{"compound": "L12 MgAg3", "space_group": "Pm-3m", "system": "+1% biaxial strain in the (001) plane", "method": "EAM (force field)", "softest optical mode frequency at q = 0 (negative if unstable) [cm-1]": 97.47}
{"compound": "cesium hexafluorostannate(IV)", "space_group": "P3̄m1", "method": "CHGNet 0.3.0 (machine-learned potential)", "V/N [Å^3/atom]": 21.1}